{"compound": "TiHfTe₂", "space_group": "P6̄2m", "method": "PET-OMat-S (machine-learned potential)", "K0 [GPa]": 96}
{"compound": "La2Bi2O4IBr3", "space_group": "I4mm", "method": "PBEsol+D3(BJ)", "remark": "doubtful: it relaxed to a cell whose proportions differ from the given one's by over 8%", "computed band gap Eg [eV]": 1.88}
{"compound": "Hf₃Y₅As₈", "space_group": "R3̄m", "system": "Ge_As (next to 3 Hf and 3 Y), 1-in-16 replacement", "method": "DFT-LDA", "remark": "doubtful: it includes the strain energy of another functional's geometry", "substitution energy E_sub [eV]": 0.94}
{"compound": "Ga₂In₄Te₃Se₃", "space_group": "P3m1", "system": "P_Te (site 3 of 3), 1-in-9 replacement", "method": "SOGGA", "computed energy gap between occupied and unoccupied states [eV]": 0.000}
{"compound": "Bi₂Al₂Pt₄ZrHf₃", "space_group": "C2", "method": "vdW-DF", "remark": "doubtful: it includes the strain energy of another functional's geometry", "mixing energy relative to Zr₂Pt₂AlBi and Hf₂Pt₂AlBi in the I4̄2d structure [meV atom⁻¹]": -0.441}
{"compound": "SnPbSe₂", "system": "Se_Pb× in a sheet, 36 atoms per supercell", "method": "r²SCAN+rVV10", "remark": "doubtful", "electron affinity χ [eV]": 5.06}
{"compound": "InCuCoSc(110) surface", "space_group": "F4̄3m", "system": "6.6 Å thick film", "method": "GGA-PBEsol", "mean nearest-neighbour distance [Å]": 2.589, "distance between the top and bottom atomic planes of the slab [Å]": 4.559, "smallest interatomic separation [Å]": 2.443}
{"compound": "MoTiCN", "space_group": "P3̄m1", "system": "V_Ti× (next to 6 N), pure-element reservoirs, 32-atom supercell", "method": "PET-MAD-S 1.6 (machine-learned potential)", "formation enthalpy [eV]": 2.86}
{"compound": "NbTa₇C₄", "space_group": "P3m1", "system": "Cl_C (site 4 of 4), 1-in-16 replacement", "method": "HSE", "remark": "doubtful: it includes the strain energy of another functional's geometry", "substitution energy E_sub [eV]": 5.33}
{"compound": "In₂Ru", "space_group": "P4/mmm", "system": "Inᵢ×, 24 atoms per supercell", "method": "r²SCAN", "DOS within ~0.4 eV of EF [states/eV per atom]": 0.501}
{"compound": "LiYF4", "space_group": "I41/a", "system": "(001) surface, 5.3 Å film", "method": "r²SCAN+SOC", "electron affinity χ [eV]": 1.44}
{"compound": "In2MnZr2S6", "space_group": "C2/m", "system": "(010) surface, 16.3 Å film", "method": "AM05", "remark": "not the ground state; doubtful: it includes the strain energy of another functional's geometry", "surface energy σ [J/m^2]": 0.81}
{"compound": "SiSn(100) surface", "space_group": "Pnnm", "system": "H-terminated 12.0 Å slab", "method": "HSE", "computed lowest direct bandgap [eV]": 1.728, "surface energy referenced to the bulk and molecular H₂ [J/m^2]": 0.495}
{"compound": "AlCu₃Pt₄(100) surface", "space_group": "C2/m", "system": "9.9 Å thick film", "method": "r²SCAN", "workfunction [eV]": 5.05}
{"compound": "Hg3ZnS4", "space_group": "Cm", "method": "MACE-MPA-0 (machine-learned potential)", "remark": "without LO-TO splitting", "ω_max(Γ) [cm-1]": 282}
{"compound": "VMoSe₄", "space_group": "P3̄m1", "method": "rVV10", "a-axis lattice constant [Å]": 3.366, "c-axis length [Å]": 25.91}